Calculations on LiRh6SiP3 (space group P-6m2) with DFT (PBEsol) yield a logarithmic mean energy of the phonons that couple of 18.6 meV, a London penetration depth without defects of 83 nm, a coherence length without defects of 551 nm and a product of λ and the phonons' mean square energy of 248 meV².
Calculations on Pt5TlSb (space group P4/mmm) with DFT (PBEsol) yield a logarithmic mean energy of the phonons that couple of 8.2 meV and a product of λ and the phonons' mean square energy of 17 meV².
With DFT (PBEsol), we obtain for BiPtTe (space group P3m1) a logarithmic mean energy of the phonons that couple of 7.3 meV, a London penetration depth without defects of 42 nm, a coherence length without defects of 749 nm, a spread of the superconducting gap over the Fermi surface of 46 % and a product of λ and the phonons' mean square energy of 61 meV².